compound, symmetry, case, functional, formation enthalpy [eV]
Pd3Au, "I4/mmm, No. 139", "neutral Au on the Pd site (Au_Pd) (site 1 of 2), Au-rich limit, 32-atom supercell", PET-MAD-S 1.6 (machine-learned potential), -0.12